r2SCAN gives a tellurium-on-selenium substitution (Te(Se)) in Ti3Se in No. 1 (1 of 8 replaced) a lattice parameter along the a axis of 5.060 Å, a lattice parameter b of 7.649 Å, a lattice parameter c of 7.643 Å, an average bond length at the dopant site (9 nearest neighbors) of 2.739 Å and a relative change in volume per atom of 1.685 %.

SevenNet-0 (machine-learned potential) gives ordered V6Al0.5Ga0.5N in No. 148 a formation energy from the elements of -0.43 eV/atom.

HISS predicts that a nanosheet of NiRe2O8 in No. 164 (2 monolayers) (remark: doubtful) has an average electron effective mass of 2.56 m_e.

BEEF-vdW predicts that Sc4AsTe2Se2 in No. 12 has a formation energy from the elements of -1.33 eV/atom.

r2SCAN predicts that the (001) surface of EuIrSn2 in Cmcm (3.7 Å film) has a work function of 4.21 eV.

r2SCAN gives Mn2Fe2Ni3 in No. 44 (remark: doubtful) a volume of 12.0 Å3/atom.

HSE06 predicts that KAg3ZrSe4 in No. 215 has a calculated energy band gap of 2.12 eV.

vdW-DF predicts that a (101) slab of CrAl4 (~12 Å thick ({215} of the parent tetragonal lattice), outermost Al replaced by Au) has a work function of 4.41 eV.

HSE06 predicts that Mg2STe in I-42d has a calculated minimum direct band gap of 3.354 eV.

TASK predicts that a rhenium-on-silicon substitution (Re(Si)) in SiO2 in No. 182 (25% Re-doped) (remark: doubtful: differences from other cells or methods may come from unequal k-meshes, smearings or other settings) has a highest spin moment of any atom of 0.852 μ_B.

optB88-vdW predicts that a neutral vacant selenium site (Va(Se)) (site 8 of 8) in Ta3WSe8 in No. 8 (relative to the pure elements, supercell of 36 atoms) (remark: doubtful: it includes the strain energy of another functional's geometry) has an energy of formation of 2.39 eV.

vdW-DF-cx predicts that the (11-20) surface of Cd3S2Te in P3m1 (10.7 Å film) has an EA of 4.16 eV.

r2SCAN gives the (101) surface of Zr4AuAg in P4/mmm (12.5 Å film) a surface energy γ of 1.88 J m-2.

r2SCAN+rVV10 gives RhNiAuIn in No. 216 an average DOS within approximately ±0.4 eV of the Fermi level of 0.588 states/eV per atom.

HSE06+D3(BJ) predicts that CdHg5S6 in P1 has a calculated largest spacing between adjacent energy levels near the Fermi level of 2.066 eV and a calculated HOMO-LUMO gap of 2.066 eV.

r2SCAN+rVV10 gives Bi substituting for Al in wurtzite AlN in P63mc (1 in 36) a substitution energy E_sub of 7.63 eV.

r2SCAN predicts that a neutral K vacancy in K2B2Se7 in P-1 (44-atom cell) has a calculated largest spacing between adjacent energy levels near the Fermi level of 1.990 eV and a calculated HOMO-LUMO gap of 0.000 eV.

vdW-DF2 gives the (10-11) Au4Zn surface in No. 166 (10.0-Å-thick slab) a work function of 5.14 eV.

HSE06 predicts that V4CoOs3 in Im-3m has a magnetization M of 0.56 Bohr magnetons per atom.

HSE06 predicts that Pb substituting for Ag (next to 8 Ag, 2 Al and 2 In) in Ag6InAl in P4/mmm (1 in 24) has a substitution energy E_sub of 0.70 eV.

PBEsol gives InBPAs in No. 25 an average DOS within approximately ±0.4 eV of the Fermi level of 0.139 states/eV per atom.

PBEsol gives Cs3La3TeS5 in No. 8 an excess enthalpy over a mechanical mixture of R-3m CsLaS2 and R-3m CsLaTe2 of 15.21 meV/atom.

HSEsol predicts that the (10-11) Ta6NbCo6 surface in No. 166 (4.2-Å-thick slab) has a magnetization M of 0.42 Bohr magnetons per atom.

HSE06 predicts that Pb4CdS5 in No. 79 has a volume of 25.6 Å3/atom.

r2SCAN+D3(BJ) gives a neutral sulfur antisite on the tin site (S(Sn)) (site 2 of 2) in ordered TaSnS3.5Se0.5 in No. 156 (48-atom host supercell) an avg. 1NN radial relaxation around the defect (+ outward, − inward) of -0.088 Å and a largest atomic shift in the host crystal of 0.093 Å.

PET-OMat-S (machine-learned potential) predicts that a neutral Ta-on-Nb antisite (6-fold site) in TaNbN2 in P321 (36-atom cell, from the pure elements) has an energy of formation of -0.30 eV.

r2SCAN gives Ir4Sb3AsS4 in No. 146 a hole eff. mass (directional harmonic avg.) of 0.485 m_e and an excess enthalpy over a mechanical mixture of P213 IrSbS and P213 IrAsS of 23.93 meV/atom.

HSEsol gives a neutral vacant titanium site (Va(Ti)) (6-fold site) in Ti4C3Bi in No. 166 (32-atom host supercell) an average DOS within approximately ±0.4 eV of the Fermi level of 0.387 states/eV per atom.

HSE06 gives In substituting for Pb in SrPb2Te3 in C2/m (1 in 10) a substitution energy E_sub of 0.79 eV.

AM05 gives a gold-on-copper substitution (Au(Cu)) in ZrRhCuSi2 in No. 119 (1 of 5 replaced) an average DOS within approximately ±0.4 eV of the Fermi level of 0.480 states/eV per atom.

HISS gives a neutral vacant cobalt site (Va(Co)) in ScFeCo2C in No. 123 (30-atom host supercell) an average DOS within approximately ±0.4 eV of the Fermi level of 0.174 states/eV per atom, a spin polarization near the Fermi level of -23.95 %, a net magnetic moment of the simulation cell (spin only) of 30.13 μ_B and a highest spin moment of any atom of 2.794 μ_B.

AM05 gives a (101) slab of Fe4CoSi (with a thickness of about 11 Å, orientation given in the ordered crystal's own axes) a work function of 3.79 eV.